Simulation summary

| Crystal | Symmetry | Case | Functional | Remark | Result |
|---|---|---|---|---|---|
| BiSn$_{2}$Ni$_{3}$ | Cmcm, No. 63 | - | PBEsol+DMFT | - | long-time d-shell moment in the paramagnet (maximum over sites) 0.060 μB; max. instantaneous d moment 0.968 μB; quasiparticle mass renormalization 1.250 |
| Co$_{2}$PdGe$_{2}$ | P4/mbm, No. 127 | - | PBEsol+DMFT | - | long-time d-shell moment in the paramagnet (maximum over sites) 0.164 μB; max. instantaneous d moment 1.371 μB; quasiparticle mass renormalization 1.365 |
| 1T-niobium(IV) sulfide | P$\bar{3}$m1, No. 164 | - | PBEsol+DMFT | - | long-time d-shell moment in the paramagnet (maximum over sites) 0.173 μB; max. instantaneous d moment 1.675 μB; quasiparticle mass renormalization 1.115 |
| AlB2-type CrB2 | P6/mmm | Sn substituting for Cr, 1 in 8 | PBEsol+DMFT | - | long-time d-shell moment in the paramagnet (maximum over sites) 1.532 μB; max. instantaneous d moment 2.395 μB |
| Al$_{2}$CoMn$_{2}$B$_{2}$ | Cmmm, No. 65 | Fe at the Co position (Fe$_\text{Co}$), 1 in every 5 substituted | PBEsol+DMFT | - | long-time d-shell moment in the paramagnet (maximum over sites) 0.437 μB; max. instantaneous d moment 1.866 μB |
| CaFeIrP2 | I-4m2 | (100) surface, 5.8 Å film | PBEsol+DMFT | doubtful: the cells may differ in a second way, such as a distortion that only some of them made, so their differences needn't come from the stated change | long-time d-shell moment in the paramagnet (maximum over sites) 0.596 μB; max. instantaneous d moment 1.796 μB; quasiparticle mass renormalization 1.413 |
| MnHfO$_{4}$ | P2/c, No. 13 | - | PBEsol+DMFT | not the ground state | long-time d-shell moment in the paramagnet (maximum over sites) 2.938 μB; max. instantaneous d moment 3.134 μB |
| WMoGe4 | Cmmm | (010) surface, 4.1 Å film | PBEsol+DMFT | - | long-time d-shell moment in the paramagnet (maximum over sites) 0.385 μB; max. instantaneous d moment 1.807 μB; quasiparticle mass renormalization 1.099 |
| IrMnBaAs$_{2}$ (100) | I$\bar{4}$m2, No. 119 | t$_{film}$ = 5.9 Å | PBEsol+DMFT | not the ground state | long-time d-shell moment in the paramagnet (maximum over sites) 3.695 μB; max. instantaneous d moment 3.811 μB |
| NbSiSb (100) | P4/nmm, No. 129 | t$_{film}$ = 3.6 Å | PBEsol+DMFT | - | long-time d-shell moment in the paramagnet (maximum over sites) 0.467 μB; max. instantaneous d moment 1.843 μB; quasiparticle mass renormalization 1.297 |
| VMg$_{6}$CaO$_{8}$ | P4/mmm, No. 123 | - | PBEsol+DMFT | - | long-time d-shell moment in the paramagnet (maximum over sites) 2.920 μB; max. instantaneous d moment 2.993 μB |
| FeSr$_{2}$AsO$_{6}$ | I4/m, No. 87 | - | PBEsol+DMFT | not the ground state | long-time d-shell moment in the paramagnet (maximum over sites) 4.657 μB; max. instantaneous d moment 4.690 μB |
| kagome iron monogermanide | - | - | PBEsol+DMFT | - | long-time d-shell moment in the paramagnet (maximum over sites) 1.020 μB; max. instantaneous d moment 1.918 μB; quasiparticle mass renormalization 2.566 |
| WVO$_{5}$ | C2/c, No. 15 | - | PBEsol+DMFT | - | long-time d-shell moment in the paramagnet (maximum over sites) 0.269 μB; max. instantaneous d moment 1.525 μB; quasiparticle mass renormalization 1.190 |
| RuSr$_{2}$LiO$_{6}$ | I4/m, No. 87 | - | PBEsol+DMFT | - | long-time d-shell moment in the paramagnet (maximum over sites) 0.457 μB; max. instantaneous d moment 1.747 μB; quasiparticle mass renormalization 1.254 |
| CuNiSr$_{2}$Sb$_{2}$ | P$\bar{6}$m2, No. 187 | neutral missing Ni atom (v$_\text{Ni}$), cell size N$_{atoms}$ = 24 | PBEsol+DMFT | - | long-time d-shell moment in the paramagnet (maximum over sites) 0.218 μB; max. instantaneous d moment 0.931 μB |
| Co$_{4}$Mn$_{2}$VTa | P4/mmm, No. 123 | - | PBEsol+DMFT | - | long-time d-shell moment in the paramagnet (maximum over sites) 3.481 μB; max. instantaneous d moment 3.653 μB |
| CuMn2S4 | I41/amd | Co substituting for Mn, 1 in 8 | PBEsol+DMFT | - | long-time d-shell moment in the paramagnet (maximum over sites) 3.373 μB; max. instantaneous d moment 3.584 μB |
| RhIr$_{2}$ (001) | Immm, No. 71 | t$_{film}$ = 4.0 Å | PBEsol+DMFT | - | long-time d-shell moment in the paramagnet (maximum over sites) 0.253 μB; max. instantaneous d moment 1.298 μB; quasiparticle mass renormalization 1.142 |
| MoZrS$_{2}$Te$_{2}$ | Cm, No. 8 | - | PBEsol+DMFT | - | long-time d-shell moment in the paramagnet (maximum over sites) 0.296 μB; max. instantaneous d moment 1.815 μB |
| H2MnAsO5 | C2/c | neutral H vacancy, 36-atom cell | PBEsol+DMFT | not the ground state | long-time d-shell moment in the paramagnet (maximum over sites) 3.916 μB; max. instantaneous d moment 3.995 μB |
| Cu$_{4}$CoPt$_{2}$ | C2/m, No. 12 | - | PBEsol+DMFT | - | long-time d-shell moment in the paramagnet (maximum over sites) 1.464 μB; max. instantaneous d moment 1.852 μB; quasiparticle mass renormalization 4.017 |
| 2H-niobium(IV) selenide | - | Fe at the Nb position (Fe$_\text{Nb}$), 1 in every 8 substituted | PBEsol+DMFT | - | long-time d-shell moment in the paramagnet (maximum over sites) 0.271 μB; max. instantaneous d moment 1.828 μB |
| Heusler AlCo$_{2}$Ti | Fm$\bar{3}$m, No. 225 | W at the Al position (W$_\text{Al}$), 1 in every 8 substituted | PBEsol+DMFT | - | long-time d-shell moment in the paramagnet (maximum over sites) 0.478 μB; max. instantaneous d moment 1.589 μB |